Relaxed structures from a DFT study of a Ga vacancy near the interface of SiO2 on GaN(1-100)

They can include metastable forms and reference structures, such as a clean host or a free molecule. Learned potentials proposed many of the starting structures, and made any amorphous part.

A periodic cell (Ga79H4N80O70Si35, charge +1), relaxed in r2SCAN:
268
Lattice="12.7344 0 0 0 10.3688 0 -0.7418 0.9081 25.2844" pbc="T T T"
N 10.9 4.652 0.413
Ga 10.91 2.679 0.55
N 4.575 4.809 0.646
Ga 10.937 7.886 0.648
Ga 1.398 8.002 0.604
N 10.856 9.837 0.625
N 1.476 9.993 0.597
Ga 1.416 2.763 0.682
N 7.722 4.571 0.712
N 1.397 4.714 0.686
Ga 7.747 7.971 0.698
Ga 4.6 2.853 0.826
Ga 4.556 8.031 0.814
N 4.626 9.985 0.84
N 7.697 9.942 0.899
Ga 7.74 2.662 0.956
Ga 12.527 0.187 1.456
N 12.513 2.136 1.536
Ga 12.472 5.372 1.474
Ga 9.356 5.301 1.552
Ga 2.971 5.454 1.605
N 9.354 7.253 1.643
N 12.55 7.325 1.601
Ga 9.352 0.159 1.69
Ga 2.986 0.252 1.695
N 9.423 2.103 1.702
N 2.98 2.204 1.705
Ga 6.18 5.396 1.657
N 6.168 7.34 1.697
N 2.922 7.394 1.687
Ga 6.157 0.234 1.841
N 6.126 2.173 1.857
N 12.527 9.931 3.35
Ga 12.416 2.725 3.381
N 9.378 4.681 3.447
N 12.492 4.704 3.374
Ga 12.52 7.957 3.429
Ga 9.524 2.708 3.519
Ga 2.945 2.838 3.514
N 2.965 4.792 3.457
N 6.17 4.781 3.513
Ga 9.373 7.916 3.472
Ga 2.941 8.008 3.508
Ga 6.169 7.979 3.529
N 9.367 9.885 3.504
N 2.963 9.97 3.515
Ga 6.188 2.833 3.621
N 6.162 9.932 3.627
Ga 10.968 0.299 4.278
Ga 1.341 5.413 4.344
Ga 1.337 0.226 4.363
Ga 7.797 0.203 4.445
N 1.28 2.185 4.381
Ga 10.951 5.288 4.396
Ga 4.553 5.433 4.407
Ga 7.793 5.397 4.394
N 7.779 7.348 4.432
N 10.964 7.262 4.428
N 1.35 7.369 4.425
N 4.544 7.381 4.432
Ga 4.545 0.243 4.458
N 4.543 2.2 4.465
N 7.871 2.163 4.451
N 10.951 10.01 6.131
Ga 1.258 2.879 6.186
Ga 7.865 2.871 6.241
N 1.338 4.812 6.208
N 7.782 4.803 6.249
Ga 10.957 8.026 6.213
N 1.321 10.016 6.226
Ga 4.548 2.855 6.273
N 10.931 4.504 6.348
N 4.556 4.806 6.254
Ga 1.348 8.032 6.257
Ga 4.546 8.038 6.267
Ga 7.781 8.02 6.264
N 4.544 9.995 6.284
N 7.805 9.999 6.289
N 10.921 2.901 6.438
Ga 9.434 0.308 7.117
Ga 12.454 0.308 7.119
N 2.873 2.23 7.121
N 6.232 2.228 7.14
N 12.199 2.384 7.129
Ga 2.945 5.459 7.142
Ga 2.927 0.268 7.156
Ga 6.169 0.265 7.154
N 9.652 2.377 7.163
Ga 9.354 5.401 7.212
Ga 12.514 5.406 7.205
Ga 6.167 5.452 7.154
N 2.941 7.415 7.197
N 6.158 7.406 7.162
N 9.393 7.363 7.156
N 12.508 7.372 7.203
N 9.371 10.04 8.948
Ga 2.938 2.878 8.953
Ga 6.178 2.881 8.977
Ga 12.446 2.912 9.032
N -0.229 4.85 9.047
N 2.943 4.834 8.973
N 6.174 4.833 8.993
Ga 6.141 8.055 9.005
Ga 9.377 8.064 8.981
N -0.228 10.033 8.95
N 2.944 10.009 8.982
N 6.148 10.004 8.975
Ga 9.391 2.911 9.077
N 9.355 4.843 9.053
Ga -0.189 8.064 9.053
Ga 2.951 8.064 9.057
N 1.333 2.22 9.824
N 4.56 2.226 9.828
N 7.763 2.252 9.919
Ga 1.375 5.508 9.934
Ga 4.555 5.478 9.874
N 7.77 7.413 9.854
Ga 1.364 10.62 9.924
Ga 4.547 10.631 9.894
Ga 7.745 10.663 9.859
Ga 10.943 10.655 9.929
N 10.927 2.242 10.011
Ga 7.756 5.461 9.96
Ga 10.927 5.485 10.004
N 4.546 7.428 9.971
N 10.95 7.434 9.963
N 1.39 7.452 10.075
Ga 1.366 2.909 11.629
Ga 4.549 2.884 11.642
Ga 7.774 8.078 11.648
N 4.559 4.84 11.672
N 1.358 4.872 11.731
N 1.371 9.977 11.746
N 4.528 9.996 11.71
N 7.729 10.024 11.658
N 10.944 9.998 11.735
Ga 7.716 2.876 11.807
Ga 10.937 2.899 11.844
N 7.783 4.817 11.803
N 10.906 4.845 11.837
Ga 4.569 8.061 11.845
Ga 10.955 8.052 11.798
Ga 1.407 8.057 12.029
N 2.946 2.261 12.494
N -0.155 2.189 12.624
N 6.247 7.372 12.602
Ga 9.319 10.628 12.606
N 6.09 2.177 12.688
N 9.323 2.192 12.667
Ga 2.985 5.449 12.661
Ga 6.14 5.415 12.658
N 9.315 7.462 12.658
Ga -0.204 10.591 12.709
Ga 6.131 10.583 12.65
Ga 2.957 10.651 12.705
Ga -0.21 5.411 12.784
Ga 9.333 5.482 12.835
N -0.245 7.364 12.92
N 3.093 7.406 13.104
H 9.318 2.461 13.654
Si 2.906 2.889 14.151
O 5.995 4.436 14.179
O 2.903 4.475 14.154
O 6.087 9.575 14.172
O 9.15 9.816 14.197
H 2.881 10.302 14.178
Si 0.052 2.791 14.263
Si 5.768 2.861 14.309
O -0.176 4.373 14.278
Si 6.364 8.003 14.254
Si 9.209 8.221 14.269
O -0.223 9.652 14.278
Si 12.147 8.115 14.534
O 9.459 5.04 14.595
O 1.526 2.323 14.78
O 4.286 2.363 14.79
O 5.202 7.107 14.935
Si 3.623 7.511 14.898
O 7.819 7.635 14.893
O 10.598 7.794 14.949
O 11.662 1.937 15.047
O 6.699 2.161 15.39
O 3.68 8.947 15.688
O 2.843 6.471 15.849
O 0.158 7.411 15.77
Si 9.361 4.707 16.169
O 7.902 4.131 16.523
Si 11.371 2.286 16.598
O 10.384 3.532 16.597
Si 7.276 2.686 16.805
O 8.251 1.459 17.113
O 9.632 5.878 17.241
O 0.043 2.708 17.259
Si 3.892 9.188 17.299
O 10.78 1.019 17.4
Si 0.09 7.612 17.395
Si 2.779 6.433 17.486
O 0.393 9.191 17.588
O 2.791 10.317 17.673
O 1.238 6.607 17.944
O 6.282 2.914 18.038
O 3.625 7.728 17.97
O 5.287 9.647 18.005
Si 9.357 1.052 18.177
O 3.412 5.111 18.162
O 11.472 7.314 18.207
Si 1.434 10.007 18.503
Si 10.118 6.537 18.629
Si 0.426 2.518 18.817
O 9.031 9.991 18.772
O 0.817 0.985 19.099
O 1.621 3.5 19.134
O 8.915 7.483 19.139
O 9.391 2.201 19.32
O 4.131 2.792 19.34
Si 3.1 4.024 19.335
Si 5.718 2.553 19.499
Si 5.626 9.85 19.607
O 11.918 2.941 19.737
O 1.822 9.011 19.689
Si 8.546 8.883 19.826
O 6.032 1.022 19.863
O 10.437 5.589 19.93
O 6.936 8.982 20.047
Si 10.579 2.37 20.412
O 4.309 9.542 20.524
O 6.359 3.444 20.702
O 3.171 4.644 20.818
Si 2.911 8.757 20.833
O 3.288 7.206 20.887
O 10.905 0.892 20.951
O 8.163 5.326 21.162
O 5.49 5.856 21.243
O 9.429 9.074 21.191
Si 9.762 5.057 21.313
O 10.066 3.47 21.473
Si 6.683 4.79 21.53
Si 3.886 5.881 21.524
O 12.069 8.953 21.762
Si 10.723 9.879 21.766
O 2.072 9.112 22.161
O 10.355 5.727 22.704
Si 0.585 9.251 22.787
O 3.484 5.786 23.106
O 0.316 10.839 23.119
O 6.689 4.647 23.16
O 10.529 10.366 23.292
O 2.641 0.86 23.846
O 8.209 11.006 23.816
O 5.429 11.045 23.891
O 8.274 6.562 23.957
Si 9.882 6.424 24.093
O 5.636 6.788 24.164
O 0.542 8.39 24.156
Si 9.75 0.983 24.258
Si 1.106 1.254 24.254
O 10.105 2.546 24.332
Si 6.901 5.811 24.254
O 0.805 2.82 24.368
Si 4.04 6.598 24.374
O 10.451 7.879 24.374
Si 6.864 1.139 24.539
Si 4.036 1.276 24.508
O 3.478 8.078 24.536
H 7.082 8.68 24.478
O 4.082 2.871 24.571
O 6.961 2.711 24.674
H 0.681 5.968 25.006

A periodic cell (Ga79H4N80O70Si35, charge +1), relaxed in r2SCAN:
268
Lattice="12.7344 0 0 0 10.3688 0 -0.7418 0.9081 25.2844" pbc="T T T"
N 10.867 4.725 0.43
Ga 10.877 2.759 0.639
N 4.533 4.861 0.638
Ga 1.365 8.065 0.62
N 1.422 10.055 0.642
N 7.682 4.629 0.7
N 1.355 4.757 0.702
Ga 7.713 8.049 0.696
Ga 10.911 7.963 0.655
N 10.831 9.915 0.673
Ga 1.349 2.808 0.766
Ga 4.543 2.908 0.822
Ga 4.521 8.077 0.803
N 4.592 10.034 0.846
N 7.682 10.017 0.929
Ga 7.706 2.728 0.98
Ga 12.484 0.257 1.541
Ga 9.298 5.404 1.521
Ga 12.445 5.449 1.48
Ga 2.934 5.496 1.606
Ga 6.136 5.451 1.64
N 9.32 7.35 1.636
N 12.519 7.401 1.613
Ga 9.334 0.234 1.75
Ga 2.957 0.294 1.715
N 2.938 2.245 1.736
N 12.447 2.208 1.695
N 2.893 7.436 1.685
N 6.135 7.394 1.684
Ga 6.119 0.289 1.845
N 6.07 2.227 1.835
N 9.391 2.181 1.788
N 9.282 4.82 3.395
N 12.466 4.803 3.373
Ga 12.498 8.016 3.45
N 12.48 10.007 3.432
Ga 12.465 2.869 3.537
N 2.929 4.815 3.454
N 6.11 4.827 3.486
Ga 2.916 8.03 3.512
Ga 6.129 8.023 3.517
Ga 9.34 7.999 3.476
N 2.941 9.988 3.523
Ga 2.913 2.862 3.556
Ga 6.082 2.879 3.597
Ga 9.282 2.889 3.556
N 6.13 9.967 3.619
N 9.366 9.977 3.57
Ga 10.881 5.391 4.32
Ga 1.336 0.237 4.404
N 7.702 2.206 4.42
Ga 1.319 5.424 4.361
Ga 4.512 5.456 4.403
Ga 7.715 5.475 4.369
N 10.931 7.346 4.42
N 1.329 7.378 4.428
N 4.519 7.398 4.427
N 7.742 7.412 4.417
Ga 4.521 0.255 4.469
Ga 7.747 0.251 4.451
Ga 10.948 0.287 4.468
N 1.29 2.193 4.473
N 4.496 2.208 4.472
N 10.805 2.371 4.699
N 10.789 2.904 6.137
N 10.817 4.502 6.133
Ga 7.758 2.883 6.203
N 1.329 4.72 6.205
N 4.541 4.796 6.239
N 7.719 4.819 6.201
Ga 10.978 8.02 6.245
N 1.397 9.95 6.24
Ga 1.316 2.748 6.343
Ga 4.562 2.845 6.28
Ga 1.359 7.985 6.268
Ga 4.543 8.015 6.269
Ga 7.77 8.033 6.257
N 4.575 9.964 6.279
N 7.815 10.004 6.282
N 11.042 10.002 6.269
N 9.543 2.362 6.922
Ga 9.446 0.295 7.111
N 6.209 2.202 7.146
Ga 12.473 5.308 7.125
Ga 2.931 5.402 7.146
Ga 6.141 5.447 7.148
Ga 9.313 5.386 7.126
N 9.386 7.346 7.127
Ga -0.111 0.315 7.21
N 2.987 2.168 7.169
N 12.512 7.285 7.186
N 2.948 7.358 7.2
N 6.158 7.394 7.159
Ga 2.988 10.585 7.184
Ga 6.181 10.612 7.162
Ga -0.121 2.727 8.861
Ga 9.452 2.859 8.932
N 9.398 9.992 8.932
Ga 3.014 2.809 8.988
Ga 6.213 2.843 8.974
N -0.209 4.703 8.953
N 2.976 4.764 8.97
N 6.191 4.794 8.977
N 9.375 4.787 8.962
Ga -0.156 7.97 9.041
Ga 6.162 8.015 9.005
Ga 9.399 8.01 8.96
N -0.153 9.927 8.992
N 2.998 9.937 9
N 6.182 9.963 8.975
Ga 2.975 7.994 9.062
N 11.01 2.169 9.844
N 7.797 7.36 9.836
Ga 7.785 10.62 9.845
N 1.425 2.133 9.863
N 4.628 2.168 9.858
N 7.837 2.211 9.854
Ga 1.384 5.41 9.893
Ga 4.579 5.427 9.874
Ga 7.791 5.406 9.918
Ga 10.957 5.384 9.928
N 10.973 7.343 9.929
Ga 4.592 10.576 9.913
Ga 10.989 10.577 9.891
N 4.575 7.374 9.975
Ga 1.43 10.54 9.957
N 1.413 7.358 10.066
Ga 1.407 2.844 11.633
Ga 7.805 8.025 11.63
N 7.763 9.974 11.641
Ga 4.591 2.83 11.659
Ga 11 2.825 11.718
N 1.382 4.804 11.704
N 4.588 4.786 11.67
N 4.568 9.942 11.726
N 10.983 9.929 11.7
Ga 7.768 2.823 11.759
N 7.817 4.763 11.763
N 10.933 4.77 11.772
Ga 4.6 8.008 11.848
Ga 10.987 7.978 11.762
N 1.424 9.897 11.768
Ga 1.439 7.979 12.023
N 2.986 2.204 12.504
N -0.136 2.117 12.593
N 9.391 2.13 12.577
Ga 3.009 5.394 12.649
Ga 6.179 5.366 12.636
N 6.283 7.321 12.594
N 9.349 7.402 12.632
Ga 9.364 10.566 12.573
N 6.148 2.13 12.684
Ga -0.191 5.342 12.741
Ga -0.171 10.518 12.687
Ga 6.177 10.534 12.652
Ga 2.999 10.593 12.726
Ga 9.367 5.42 12.796
N -0.222 7.294 12.899
N 3.124 7.348 13.102
H 9.431 2.425 13.557
O 2.904 4.429 14.147
Si 0.058 2.731 14.235
Si 2.927 2.842 14.15
O -0.178 4.312 14.237
O 6.032 4.397 14.161
Si 6.402 7.952 14.247
Si 9.245 8.162 14.245
O 6.131 9.525 14.172
O 9.194 9.758 14.166
H 2.926 10.264 14.203
Si 5.807 2.823 14.3
O -0.206 9.588 14.258
Si 12.174 8.049 14.512
O 9.452 5.019 14.57
O 1.536 2.274 14.761
O 4.32 2.337 14.784
O 5.237 7.062 14.93
Si 3.658 7.464 14.897
O 7.858 7.584 14.879
O 10.627 7.727 14.932
O 11.674 1.894 15.045
O 6.723 2.132 15.398
O 3.715 8.902 15.686
O 0.191 7.357 15.752
O 2.878 6.43 15.853
Si 9.354 4.702 16.15
O 7.897 4.127 16.518
Si 11.37 2.283 16.585
O 10.379 3.524 16.559
Si 7.271 2.685 16.814
O 8.237 1.461 17.158
O 9.616 5.87 17.236
O 0.027 2.727 17.26
Si 3.907 9.164 17.296
O 10.775 1.03 17.407
Si 0.111 7.577 17.374
Si 2.802 6.409 17.489
O 0.409 9.157 17.558
O 2.798 10.293 17.649
O 1.259 6.581 17.94
O 6.255 2.93 18.03
O 3.642 7.708 17.976
O 5.295 9.64 18.008
Si 9.365 1.084 18.206
O 3.435 5.09 18.167
O 11.488 7.284 18.175
Si 1.436 9.989 18.474
Si 10.119 6.544 18.613
Si 0.425 2.508 18.811
O 9.05 10.04 18.842
O 0.801 0.964 19.057
O 1.641 3.466 19.119
O 8.946 7.524 19.131
O 9.414 2.265 19.315
O 4.143 2.8 19.404
Si 3.102 4.021 19.35
Si 5.733 2.563 19.507
Si 5.633 9.858 19.608
O 1.825 9.008 19.675
O 11.948 2.938 19.77
O 6.057 1.029 19.852
O 10.432 5.61 19.927
Si 8.555 8.903 19.856
O 6.939 8.984 20.054
Si 10.583 2.411 20.431
O 4.306 9.575 20.521
O 6.394 3.455 20.699
O 3.119 4.685 20.815
Si 2.903 8.801 20.84
O 3.28 7.254 20.939
O 10.855 0.928 20.983
O 8.155 5.369 21.155
O 5.462 5.852 21.224
O 9.411 9.088 21.242
Si 9.754 5.1 21.317
O 10.072 3.517 21.489
Si 6.679 4.815 21.52
Si 3.862 5.902 21.529
O 12.046 9.014 21.796
Si 10.69 9.924 21.813
O 2.05 9.21 22.147
O 10.332 5.786 22.709
Si 0.572 9.328 22.8
O 3.464 5.8 23.112
O 0.281 10.911 23.143
O 6.683 4.689 23.15
O 10.505 10.437 23.336
O 8.196 11.083 23.849
O 2.586 0.935 23.886
O 5.407 11.122 23.92
O 8.247 6.622 23.963
Si 9.856 6.483 24.098
O 5.604 6.831 24.143
Si 6.872 5.859 24.241
O 0.542 8.464 24.168
Si 9.734 1.064 24.305
Si 1.048 1.321 24.299
O 10.09 2.627 24.413
O 0.712 2.878 24.441
Si 4.008 6.64 24.364
O 10.426 7.939 24.386
Si 3.999 1.338 24.522
O 3.452 8.124 24.521
H 7.024 8.76 24.473
Si 6.847 1.212 24.568
O 4.041 2.934 24.565
O 6.961 2.784 24.699
H 0.647 5.973 25.01

A periodic cell (Ga79H4N80O70Si35, charge +1), relaxed in r2SCAN:
268
Lattice="12.7344 0 0 0 10.3688 0 -0.7418 0.9081 25.2844" pbc="T T T"
N 10.912 4.68 0.405
Ga 11.063 2.722 0.549
N 1.549 10.043 0.53
Ga 1.521 2.829 0.562
N 1.44 4.78 0.612
N 4.596 4.87 0.642
Ga 10.971 7.921 0.621
Ga 1.432 8.057 0.569
N 10.918 9.87 0.628
N 7.733 4.619 0.734
Ga 7.759 8.02 0.679
Ga 4.61 2.929 0.83
Ga 4.577 8.087 0.79
N 4.685 10.045 0.795
N 7.762 9.999 0.932
Ga 7.659 2.78 1.052
Ga 12.607 0.242 1.433
N 12.686 2.191 1.432
Ga 12.519 5.435 1.429
Ga 9.376 5.376 1.535
Ga 2.978 5.512 1.59
N 9.363 7.31 1.599
N 12.586 7.377 1.553
Ga 9.432 0.128 1.749
Ga 3.027 0.298 1.663
N 3.025 2.251 1.665
Ga 6.167 5.473 1.677
N 2.948 7.45 1.658
N 6.182 7.403 1.69
Ga 6.183 0.248 1.854
N 6.122 2.196 1.892
N 9.891 2.019 2.061
Ga 12.524 2.844 3.237
N 12.487 4.791 3.302
N 12.537 9.967 3.314
N 2.943 4.823 3.419
N 9.298 4.853 3.43
Ga 12.536 8.008 3.389
N 10.745 2.017 3.479
Ga 2.913 2.869 3.487
N 6.119 4.814 3.502
Ga 9.322 7.925 3.461
Ga 2.928 8.047 3.491
Ga 6.134 8.019 3.538
N 9.296 9.855 3.529
N 2.953 10.005 3.472
N 6.123 9.963 3.622
Ga 6.073 2.874 3.663
Ga 9.182 3 3.721
Ga 10.925 0.171 4.274
Ga 1.326 0.257 4.349
N 1.266 2.219 4.337
Ga 1.326 5.443 4.329
Ga 10.955 5.426 4.348
Ga 4.504 5.463 4.41
Ga 7.703 5.471 4.431
N 1.344 7.391 4.394
N 4.516 7.405 4.421
N 7.729 7.384 4.431
N 10.957 7.388 4.353
Ga 7.749 0.207 4.471
Ga 4.505 0.26 4.465
N 4.466 2.215 4.465
N 7.688 2.184 4.501
N 10.909 10.016 6.149
Ga 1.274 2.871 6.184
N 1.333 4.815 6.172
N 4.52 4.813 6.237
N 7.716 4.798 6.242
N 10.913 4.943 6.174
Ga 1.337 8.03 6.241
Ga 10.924 8.016 6.214
N 1.328 9.987 6.184
Ga 4.486 2.867 6.283
Ga 7.71 2.855 6.335
Ga 4.511 8.032 6.275
Ga 7.726 8.02 6.28
N 4.503 9.982 6.272
N 7.714 9.961 6.28
Ga 12.472 0.268 7.129
N 2.886 2.212 7.133
Ga 2.908 5.449 7.142
Ga 12.471 5.425 7.138
Ga 9.332 0.268 7.156
N -0.151 2.17 7.203
N 6.079 2.204 7.18
Ga 6.122 5.443 7.172
Ga 9.343 5.399 7.154
N 2.916 7.4 7.195
N 6.11 7.389 7.172
N 9.338 7.385 7.15
N 12.505 7.409 7.192
Ga 2.894 10.624 7.159
Ga 6.109 10.615 7.174
N 9.158 2.145 7.284
Ga 2.904 2.848 8.967
Ga 6.12 2.847 9.015
Ga 9.312 2.847 9.031
Ga 12.443 2.858 8.964
N -0.257 4.81 8.984
N 2.914 4.805 8.966
N 6.131 4.799 8.999
N 9.317 4.795 9.002
Ga 6.107 8.025 9.02
Ga 9.342 8.018 8.992
N -0.251 9.975 8.966
N 2.911 9.983 8.983
N 6.106 9.975 8.988
N 9.325 9.965 8.986
Ga -0.217 8.026 9.055
Ga 2.915 8.037 9.061
N 1.321 2.189 9.862
N 4.511 2.192 9.866
N 10.894 2.207 9.95
Ga 4.517 5.448 9.884
Ga 7.734 5.411 9.946
Ga 1.329 5.465 9.911
N 7.73 7.363 9.859
Ga 1.327 10.592 9.928
Ga 4.506 10.6 9.912
Ga 7.708 10.631 9.875
Ga 10.908 10.615 9.911
N 7.689 2.218 9.976
Ga 10.895 5.421 9.956
N 4.509 7.398 9.98
N 10.923 7.373 9.951
N 1.362 7.41 10.076
Ga 1.332 2.879 11.643
Ga 7.742 8.037 11.649
Ga 4.511 2.849 11.673
N 1.322 4.84 11.717
N 4.524 4.806 11.682
N 4.492 9.962 11.727
N 7.688 9.982 11.672
N 10.914 9.958 11.725
Ga 7.676 2.84 11.838
Ga 10.903 2.855 11.788
N 7.751 4.781 11.805
N 10.873 4.801 11.803
Ga 10.925 8.01 11.778
N 1.344 9.939 11.753
Ga 4.537 8.028 11.853
Ga 1.374 8.019 12.022
N 2.908 2.227 12.52
N -0.202 2.151 12.615
N 6.216 7.337 12.609
Ga 9.29 10.587 12.599
N 6.047 2.14 12.729
N 9.302 2.151 12.655
Ga 2.944 5.417 12.658
Ga 6.11 5.38 12.664
N 9.29 7.424 12.653
Ga 6.098 10.548 12.667
Ga -0.241 10.552 12.7
Ga 2.919 10.618 12.717
Ga -0.251 5.375 12.758
Ga 9.312 5.443 12.817
N -0.276 7.328 12.913
N 3.064 7.37 13.112
H 9.338 2.421 13.641
Si -0.002 2.764 14.248
Si 2.853 2.864 14.168
O 5.957 4.405 14.191
O 2.844 4.45 14.156
O 6.059 9.539 14.19
O 9.13 9.778 14.195
H 2.841 10.272 14.193
Si 5.717 2.833 14.341
O -0.219 4.347 14.258
Si 6.341 7.967 14.259
Si 9.188 8.182 14.263
O -0.254 9.619 14.275
Si 12.121 8.079 14.525
O 9.467 5.022 14.586
O 1.468 2.295 14.783
O 4.23 2.352 14.826
O 5.181 7.073 14.946
Si 3.601 7.473 14.896
O 7.798 7.597 14.892
O 10.575 7.756 14.95
O 11.608 1.93 15.054
O 6.628 2.136 15.444
O 3.654 8.912 15.687
O 0.142 7.382 15.764
O 2.832 6.434 15.86
Si 9.357 4.704 16.16
O 7.899 4.111 16.489
Si 11.36 2.293 16.606
O 10.393 3.555 16.634
Si 7.262 2.685 16.82
O 8.235 1.455 17.134
O 9.583 5.884 17.24
O 0.047 2.692 17.254
Si 3.888 9.157 17.291
O 10.771 1.031 17.421
Si 0.084 7.58 17.386
Si 2.773 6.405 17.493
O 0.393 9.157 17.59
O 2.796 10.292 17.679
O 1.23 6.578 17.947
O 3.618 7.704 17.975
O 5.294 9.608 17.99
O 6.314 2.958 18.085
Si 9.348 1.057 18.193
O 3.411 5.092 18.185
O 11.469 7.277 18.204
Si 1.433 9.98 18.498
Si 10.105 6.52 18.624
Si 0.428 2.493 18.809
O 9.041 9.995 18.799
O 0.807 0.956 19.091
O 1.631 3.461 19.144
O 8.933 7.482 19.171
O 9.381 2.205 19.339
O 4.144 2.775 19.362
Si 3.103 4 19.351
Si 5.729 2.535 19.517
Si 5.641 9.824 19.587
O 11.923 2.933 19.728
O 1.825 8.991 19.693
O 6.049 0.996 19.832
O 10.411 5.555 19.92
Si 8.563 8.884 19.85
O 6.949 8.968 20.057
Si 10.588 2.367 20.41
O 4.326 9.526 20.51
O 6.357 3.381 20.763
O 3.168 4.617 20.84
Si 2.937 8.731 20.811
O 10.918 0.889 20.944
O 3.326 7.181 20.857
O 8.156 5.28 21.211
O 9.445 9.083 21.222
Si 9.763 5.035 21.317
O 5.497 5.802 21.296
O 10.089 3.455 21.492
Si 3.887 5.859 21.532
Si 6.683 4.731 21.576
O -0.631 8.965 21.75
Si 10.754 9.884 21.77
O 2.121 9.076 22.157
O 10.365 5.728 22.696
Si 0.631 9.258 22.76
O 3.471 5.815 23.115
O 0.426 10.86 23.064
O 6.692 4.568 23.219
O 10.618 10.394 23.302
O 2.772 0.952 23.782
O 8.302 11.067 23.814
O 5.594 0.911 23.905
O 8.276 6.551 23.946
Si 9.888 6.434 24.076
O 5.661 6.777 24.142
O 0.562 8.409 24.136
Si 1.215 1.297 24.184
Si 9.848 1.022 24.267
O 10.219 2.581 24.348
O 0.941 2.869 24.263
Si 6.913 5.792 24.25
O 10.439 7.897 24.346
Si 4.061 6.635 24.361
H 7.024 8.762 24.45
Si 4.138 1.383 24.494
O 3.537 8.13 24.508
Si 7.024 1.242 24.61
O 4.221 2.979 24.581
O 7.431 2.777 24.925
H 0.732 6.077 24.948
